When Zrᵢ⁰ in SnZr₄S₈ [#166] (26-atom simulation cell) is calculated with HSE, the D(E) averaged from about 0.4 eV below to about 0.4 eV above EF is 0.364 states/eV per atom. We ran DFT-LDA on the PdF₃(101̄0) surface [#150] (15.6 Å thick film) (remark: doubtful: it includes the strain energy of another functional's geometry) and found that its γ_surf is 0.42 J/m^2. When Co₇Ti₄Ge₆ [#229] is calculated with PBEsol+DMFT, the highest long-lived on-site d-electron moment in the paramagnetic (PM) phase is 0.159 μB and the largest unscreened (instantaneous) d-shell local moment is 1.611 μB. We ran r²SCAN on Pb6SSe2Te3 [P1] and found that its calculated largest Eg near the Fermi energy is 0.697 eV and its calculated gap between the highest occupied and lowest unoccupied levels is 0.697 eV. When the Au₄Y₂Mg₃(101̄0) surface [#164] (12.3 Å thick film) is calculated with MS0 (remark: doubtful: the cell's symmetry or starting geometry may have kept it from a lower structure), the WF is 3.26 eV. We ran vdW-DF2 on the GaAgAu₂Sc₄(112̄0) surface [#166] (9.5 Å thick film) and found that its WF is 4.05 eV. We ran HISS on the Ni₃Cs₂S₄(110) surface [#69] (5.0 Å thick film) (remark: doubtful: the cells may differ in a second way, such as a distortion that only some of them made, so their differences needn't come from the stated change) and found that its calculated bandgap is 0.92 eV. We ran GGA-PBEsol on Y2SSeH2 [P-3m1] and found that its calculated largest Eg near the Fermi energy is 1.788 eV and its calculated gap between the highest occupied and lowest unoccupied levels is 1.788 eV. We ran HSE12 on the In₂Pt(311) surface [#225] (5.8 Å thick film) (remark: doubtful: it includes the strain energy of another functional's geometry) and found that its γ_surf is 1.20 J/m^2. When Fe_{Ru} (site 3 of 6) in Al₅Cu₂NiRu₆ [#99] (16.7% Fe-doped) is calculated with r²SCAN (remark: doubtful), the degree of spin polarisation around EF is -23.62 %. We ran HLE17 on Se substituting for O in delafossite CuInO2 [R-3m] (1 in 14) and found that its calculated largest Eg near the Fermi energy is 0.844 eV and its calculated gap between the highest occupied and lowest unoccupied levels is 0.844 eV. We ran r²SCAN on V_{Al}⁰ in Al₂CdTe₄ [#111] (28-atom simulation cell) and found that its calculated largest Eg near the Fermi energy is 0.746 eV and its calculated gap between the highest occupied and lowest unoccupied levels is 0.000 eV.